1. trifluoroacetylacetone (enol) adsorbed on Si(100)-(2×1), with one OH and one H on each dimer, and every OH on the same side of the row, coverage 0.85 per nm², reacted: 1 of its O on 1 Si, 1 of its C on 1 Si, inserted into a surface bond, and in the surface 1 Si-Si bond opened: rev-vdW-DF2//r2SCAN+rVV10 (remark: not checked against measurements; other products may be lower) reactive adsorption energy relative to the gas-phase molecule (negative = exothermic) -0.98 eV
2. atomic F adsorbed on α-cristobalite SiO2(101) with 4.9 Si-CH3 per nm², coverage 0.61 per nm², reacted: on 1 Si, CH3 came loose from the slab, and in the surface 1 Si-C bond opened: r2SCAN+rVV10 (remark: not checked against measurements; other products may be lower) reactive adsorption energy relative to the gas-phase molecule (negative = exothermic) -3.20 eV
3. SiH4 adsorbed on bare rutile TiO2(110), coverage 0.87 per nm², reacted: split into SiH3 (on O) and H (on O), 1 Si-H bond opened: r2SCAN+rVV10 (remark: not checked against measurements; electrons probably enter the slab's conduction band, so it's sensitive to the cell and method; depends on the slab's thickness; other products may be lower) reactive adsorption energy relative to the gas-phase molecule (negative = exothermic) -1.47 eV
4. SiMe3Cl adsorbed on bare monoclinic HfO2(-111), coverage 0.76 per nm², reacted: split into SiC3H9 (on O) and Cl (on Hf), 1 Si-Cl bond opened: ωB97M-V//r2SCAN+rVV10 (remark: not checked against measurements; other products may be lower) reactive adsorption energy relative to the gas-phase molecule (negative = exothermic) -2.69 eV
5. AlMe3 adsorbed on hydroxylated β-Ga2O3(010), with 5.8 terminal OH and 5.8 bridging OH per nm², coverage 0.73 per nm², reacted: split into AlC2H6 (on O) and CH3 (on Ga), 1 Al-C bond opened: r2SCAN+rVV10 (remark: not checked against measurements; counts from the monomer, though the vapour can be largely dimers; other products may be lower) reactive adsorption energy relative to the gas-phase molecule (negative = exothermic) -2.62 eV
6. XeF2 on an a-Al2O3 surface with an OH density of 7.2 nm⁻², coverage 0.90 per nm², reacted: split into Xe (unbound) and 2 × F (on Al), 2 Xe-F bonds opened: RPBE-D3//r2SCAN+rVV10 (remark: not checked against measurements; one small patch, and a learned potential made the glass; the surface is metastable, as it has a lower form; other products may be lower) reactive adsorption energy relative to the gas-phase molecule (negative = exothermic) -1.69 eV
7. W(CO)6 adsorbed on β-Si3N4(0001) with 6.0 NH2 and 6.0 NH per nm², coverage 0.67 per nm², reacted: WC6H2NO6 (with NH2 from the surface, on Si): RPBE-D3//r2SCAN+rVV10 (remark: not checked against measurements; other products may be lower) reactive adsorption energy relative to the gas-phase molecule (negative = exothermic) -0.29 eV
8. SiH3(NEt2) adsorbed on bare Ru(0001), coverage 0.99 per nm², reacted: split into SiC4H10N (on Ru) and 3 × H (on Ru), 2 Si-H and 1 C-H bonds opened: vdW-DF2 (remark: the same calculation in r2SCAN+rVV10 missed its lab check) reactive adsorption energy relative to the gas-phase molecule (negative = exothermic) -1.64 eV